Computed values

Y2TaNbO8 in C2, +0.75% biaxial strain in the (010) plane by MACE-MPA-0 (machine-learned potential) → strain energy Es 1.363 meV/atom, mean biaxial stress (tension positive) 2.261 GPa
Mn₃Co₅ in Im-3m, no. 229 by PET-OMat-S (machine-learned potential) (remark: without LO-TO splitting) → highest Γ-point phonon frequency 300 1/cm
BaTiPt₄ in F-43m, no. 216 by PBEsol (remark: doubtful) → density of states within about 0.2 eV of the Fermi energy 0.826 states/eV per atom
GeS, 2D sheet by HSE06 → E_vac − E_VBM 4.77 eV
CdMnTe2 in R3m, at 1.5 GPa by PBEsol → atomic volume 31.2 Å³ per atom
MgVO₂S in P4/mmm, no. 123 by MACE-MPA-0 (machine-learned potential) → bulk modulus K 88 GPa
LaTe₂ in Pa-3, no. 205 by LDA (remark: doubtful: it includes the strain energy of another functional's geometry) → ΔEf -0.99 eV/atom
Si15C in Amm2 by PBEsol (remark: doubtful: it includes the strain energy of another functional's geometry) → ΔEf 0.09 eV/atom